Calculations on Fe$_{2}$Ni$_{4}$Pt$_{3}$ (C2/m, monoclinic) with r²SCAN yield a mean interatomic distance between iron and its 12 nearest neighbouring atoms of 2.614 angstrom. With r²SCAN, we obtain for FeNi$_{4}$Pd$_{6}$Ru (C2/m, monoclinic) a mean interatomic distance between iron and its 12 nearest neighbouring atoms of 2.658 angstrom and a mean interatomic distance between ruthenium and its 12 nearest neighbouring atoms of 2.662 angstrom. With GGA-PBEsol, we obtain for CoFe$_{2}$Pd$_{8}$ (C2/m, monoclinic) a mean interatomic distance between iron and its 12 nearest neighbouring atoms of 2.667 angstrom. Calculations on Fe$_{4}$GaGeMn$_{2}$ (Amm2, orthorhombic) with GGA-PBEsol yield a mean interatomic distance between iron and its 12 nearest neighbouring atoms of 2.516 angstrom. Calculations on FeMnNiPt$_{6}$ (Fmm2, orthorhombic) with GGA-PBEsol yield a mean interatomic distance between iron and its 12 nearest neighbouring atoms of 2.659 angstrom. Calculations on Fe$_{3}$RuZn$_{12}$ (Amm2, orthorhombic) with GGA-PBEsol (remark: not the ground state) yield a mean interatomic distance between iron and its 12 nearest neighbouring atoms of 2.621 angstrom. Calculations on Fe$_{3}$MnNi$_{5}$Pt$_{4}$ (Cm, monoclinic) with r²SCAN yield a mean interatomic distance between iron and its 12 nearest neighbouring atoms of 2.620 angstrom and a mean interatomic distance between manganese and its 12 nearest neighbouring atoms of 2.640 angstrom. Calculations on CoFe$_{6}$MnNi$_{2}$Pd$_{2}$ (Pm, monoclinic) with GGA-PBEsol (remark: doubtful) yield a mean interatomic distance between iron and its 12 nearest neighbouring atoms of 2.543 angstrom. With r²SCAN, we obtain for MnFe3Ni6 (P21/m) a mean interatomic distance between iron and its 12 nearest neighbouring atoms of 2.512 angstrom. Calculations on Ir3Fe2Ni2 (Cmcm) with GGA-PBEsol yield a mean interatomic distance between iron and its 12 nearest neighbouring atoms of 2.565 angstrom. With GGA-PBEsol, we obtain for FeRu$_{3}$Zn$_{12}$ (Amm2, orthorhombic) a mean interatomic distance between iron and its 12 nearest neighbouring atoms of 2.640 angstrom. With GGA-PBEsol, we obtain for Co$_{3}$FeNi$_{6}$Pt$_{2}$V$_{4}$ (C2, monoclinic) a mean interatomic distance between iron and its 12 nearest neighbouring atoms of 2.525 angstrom and a mean interatomic distance between cobalt and its 12 nearest neighbouring atoms of 2.519 angstrom.